w-BN (No. 186), N self-interstitial (N(i))
functional: r²SCAN with HSE06 band edges
number of unpaired electrons in the +1 charge state: 2
number of unpaired electrons in the 0 charge state: 1
number of unpaired electrons in the -1 charge state: 0.00